Calculated properties

## CaPS₃ (P2₁/c), C atom occupying a P lattice site, 1/8 substitution
PBEsol results
computed widest gap near the Fermi level: 2.622 eV
computed gap between filled and empty levels: 0.237 eV

## NaLiZnTe₂ (112̄0) surface (P3m1), film thickness 8.8 Å
PET-MAD-S 1.6 (machine-learned potential) results
surface energy: 0.3 J/m²